Simulation summary

NiCu5 [P4/mmm], (110) surface, 3.6 Å film / GGA-PBEsol / average nearest-neighbour interatomic distance 2.424 Å / film thickness measured between the outermost atomic centers 1.744 Å / shortest interatomic distance d_min 2.367 Å
tetragonal gallium antimonide [I-4m2], Sn incorporated on the Ga sublattice, 12.5% Sn / GGA-PBE / unit cell dimension a 5.616 Å / lattice parameter c 3.148 Å / mean distance between the dopant and its 6 nearest neighbours 3.089 Å / relative change in volume per atom 2.815 %
trigonal FeMnTe2 [P-3m1] / PET-OMat-S (machine-learned potential) / VRH shear modulus G 40.51 GPa / Hill Young's modulus EH 97.29 GPa / elastic modulus C11 106.1 GPa / elastic modulus C12 17.67 GPa / elastic modulus C13 36.12 GPa / elastic modulus C33 95.87 GPa
tetragonal HfNi2Si2 [I4/mmm] / GGA-PBE / average DOS within approximately ±0.2 eV of the Fermi level 0.519 states/eV per atom
monoclinic ordered Hf0.5Ti0.5O2 [P2/c] / GGA-PBE / static k value 25.7; vs expt.: Hf0.5Ti0.5O2 (phase not stated): static permittivity 34.6 (ceramic, furnace-cooled (low) form)
tetragonal BiCuInZr [P4/nmm], (100) face, 6.3 Å film / PW91 (remark: doubtful: it includes the strain energy of another functional's geometry) / specific surface energy 0.83 J/m2
monoclinic titanium orthosilicate [C2] / r²SCAN / calculated maximum gap around the Fermi energy 4.408 eV / calculated energy separation between the highest filled and lowest empty states 4.408 eV
Al2BAs3 [P3m1], (11-20) surface, 5.8 Å film / HSE (remark: doubtful: the step to a band edge, which was taken from another method's bands, may not hold here) / calculated minimum vertical band gap 0.747 eV
GaAlNAs [P3m1], neutral Ga-on-Al antisite (4-fold site), 32-atom cell, from the pure elements / PET-OMAD-S (machine-learned potential) / defect formation enthalpy ΔHf 0.25 eV
hexagonal CN2TiW2 [P-6m2], neutral W on the Ti site, 24-atom cell, from the pure elements / r2SCAN+SOC (remark: doubtful: it includes the strain energy of another functional's geometry) / defect formation enthalpy ΔHf 2.44 eV
orthorhombic NbO4Ti [Imm2], N incorporated on the O sublattice (next to 2 Nb and 1 Ti), 6.25% N / GGA-PBEsol (remark: doubtful) / average DOS within approximately ±0.4 eV of the Fermi level 0.415 states/eV per atom
rhombohedral Al2O6ScY [R3] / GGA-PBEsol / electron effective mass 0.69 mₑ